Computed values

Ba₂CrOsO₆ (P-6m2) | r2SCAN linear response | magnon bandwidth by linear response: 244 meV | Curie-Weiss temperature by linear response: -960 K | magnon speed by linear response: 67.1 km/s
LiCo₂FeS₄ (C2) | r2SCAN linear response | magnon bandwidth by linear response: 168 meV | Curie-Weiss temperature by linear response: -1117 K | magnon speed by linear response: 39.2 km/s | mean-field Néel temperature by linear response: 1035 K
RbFeZnP2 (I-4m2) | r2SCAN linear response | magnon bandwidth by linear response: 208 meV | Curie-Weiss temperature by linear response: -1179 K | magnon speed by linear response: 87.2 km/s
SrLaCuCoO₅ (Pmm2) | r2SCAN linear response | magnon bandwidth by linear response: 582 meV | Curie-Weiss temperature by linear response: -697 K | magnon speed by linear response: 73.9 km/s